DFT-r2SCAN predicts that monoclinic Zn2HfO4 in Pc has a volume of 12 Å³ per atom. DFT-r2SCAN predicts that cubic Ti2TcAl in Fm-3m has a volume of 15 Å³ per atom. r2SCAN+U gives triclinic TiNb2O5 in P-1 a density of 5.24 g/cm³. r2SCAN+rVV10 gives orthorhombic Ag2InSbO6 in Fmmm a calculated least direct gap of 0.38 eV. r2SCAN+rVV10 predicts that Mo2SiO7 in P4/mbm has a formation energy of -2.1 eV per atom. DFT-r2SCAN gives monoclinic Na9Ni7Al12O36 in C2/m (remark: the magnetic order is undecided) a net magnetic moment of 0.0 μB per atom. r2SCAN+rVV10 gives monoclinic ZnAu3GaSe4 in Cm a volume of 23 Å³ per atom. DFT-r2SCAN predicts that Sr3Al5P in Imm2 has a net magnetic moment of 0.0 μB per atom.